First-principles data

| Crystal | Case | Theory | Remark | Energy change on moving the solute from a substitutional site in bulk RhAl to the segregation site [eV] |
|---|---|---|---|---|
| RhAl (CsCl prototype), Σ5 (310)[001] symmetric tilt GB, Ti on Rh site | substituting for Rh 2.1 Å from the boundary plane, one solute atom per 0.84 nm² | r²SCAN | not checked against measurements | -0.52 |